DFT results

compound  symmetry  system  functional  remark  result
Bi4Au2YLu  P4mm  -  r2SCAN meta-GGA  -  density of states within about 0.2 eV of the Fermi energy 0.370 states/eV per atom
VNF  Cmmm  -  r2SCAN meta-GGA  not the ground state  density of states within about 0.2 eV of the Fermi energy 0.130 states/eV per atom; DOS spin polarization near E_F 100 %; highest spin moment of any atom 1.190 Bohr magnetons
ReSnS2Se2  -  2D form  optB86b-vdW  -  density of states within about 0.2 eV of the Fermi energy 0.224 states/eV per atom
indium(II) telluride-II  -  external pressure of 4 GPa  LAK  -  density of states within about 0.2 eV of the Fermi energy 0.458 states/eV per atom
CoPt2NiAl4  Amm2  +3% biaxial strain in the (001) plane  DFT (PBE)  -  density of states within about 0.2 eV of the Fermi energy 0.543 states/eV per atom
SnReS4  P-6m2  +3% uniaxial strain along [1-100]  DFT-LDA  -  density of states within about 0.2 eV of the Fermi energy 0.338 states/eV per atom
GeAs2CS5  P3m1  -  DFT-LDA  -  density of states within about 0.2 eV of the Fermi energy 0.449 states/eV per atom
WNbCO  Pmma  fixed NbWCN cell  r2SCAN meta-GGA  -  density of states within about 0.2 eV of the Fermi energy 0.451 states/eV per atom
PbInTi6  P-6m2  -3% biaxial strain parallel to (11-20)  DFT-LDA  -  density of states within about 0.2 eV of the Fermi energy 1.071 states/eV per atom; elastic strain energy 15.24 meV/atom; mean in-plane stress (negative in compression) -2.635 GPa
CoCuGeSi  Pmc21  +2.4% uniaxial strain along [010], other dimensions held  AM05  -  density of states within about 0.2 eV of the Fermi energy 0.336 states/eV per atom; elastic strain energy 4.713 meV/atom; axial stress under uniaxial loading (tensile positive) 4.834 GPa
LiNiO2 (lithium nickel dioxide)  C2/m  -  DFT (PBE)  doubtful  density of states within about 0.2 eV of the Fermi energy 0.209 states/eV per atom; DOS spin polarization near E_F 99.45 %
Sc2Mn2N3Cl3  P-6m2  -  DFT (PBE)  -  density of states within about 0.2 eV of the Fermi energy 0.188 states/eV per atom; DOS spin polarization near E_F 69.38 %; highest spin moment of any atom 3.456 Bohr magnetons
GeGa2Te4  I-4m2  -  rev-vdW-DF2  -  density of states within about 0.2 eV of the Fermi energy 0.535 states/eV per atom
ordered Hf0.4Zr0.6N  C2/m  ε_biax = +2.4% in the (010) plane, all other strains zero  optB88-vdW  -  density of states within about 0.2 eV of the Fermi energy 0.333 states/eV per atom
PbSc2La2Si  I4mm  -  DFT (PBE)  -  density of states within about 0.2 eV of the Fermi energy 1.373 states/eV per atom
PbSiCSn  Pmm2  -1% uniaxial deformation along [010]  DFT-LDA  -  density of states within about 0.2 eV of the Fermi energy 0.265 states/eV per atom; average Fermi velocity 8.919 10⁵ m/s